Formula	System	Method	Remark	Result
amorphous SiO2 with 4.1 OH groups/nm²	O atom (in C7H9O2Si; bonded to H and Si; accepting an H bond from O) of the adsorbed product of the step O-SiPh(OMe)2* + H2O → O-SiPh(OH)(OMe)* + MeOH (earlier: SiPh(OMe)3 binds at O-H and loses OMe as MeOH), areal coverage of 0.69 per square nanometer	r2SCAN+rVV10	one small patch, and a learned potential made the glass; the surface is metastable, as it has a lower form; the product may have lower forms	interatomic distance between bonded O and H atoms 0.96 angstrom; interatomic distance between bonded O and Si atoms 1.65 angstrom; H-to-acceptor distance in the hydrogen bond received from oxygen 1.82 angstrom; height above the topmost non-hydrogen atom of the adsorbate-free surface 1.0 angstrom
a Ge dangling bond (backed by three Ge) near the interface of GeO2 on Ge(001)	1.5 Å into the Ge from interface 2, total charge +1, reaction: Ge-H + H on an anion → bare Ge + H2	HSE06 hybrid DFT	one path at one site in one model; the reactants have a lower arrangement; not checked against measurements	initial-state energy E_IS referenced to an isolated neutral DB, H2(g) and a hole at the germanium valence band edge -0.66 eV
CH3* + O* → CH2* + OH* on Ni(111)	-	harmonic transition-state theory on rev-vdW-DF2	this method missed its lab check on barriers	log10 of the forward rate constant in s⁻¹ at 200 °C, per site at unit coverages 0.6; log10 of the forward rate constant in s⁻¹ at 300 °C, per site at unit coverages 2.8; log10 of the forward rate constant in s⁻¹ at 400 °C, per site at unit coverages 4.3; log10(k_rev/s⁻¹) at 300 °C, per site at unit coverages 4.5
bare MgO(100)	surface O atom (bonded to 5 Mg, and to Si of the adsorbate; 0.2 Å above the adsorbate-free surface's top heavy atom) beside intact adsorbed SiF4, coverage 0.71 per nm²	PBEsol ΔSCF on r2SCAN+rVV10 geometries	its lab check passed, but had no case like this	O 1s binding energy (referenced to the vacuum level of the adsorbate-free surface, calibrated to one measured line) 536.37 eV; O 1s CLS relative to the substrate component 2.33 eV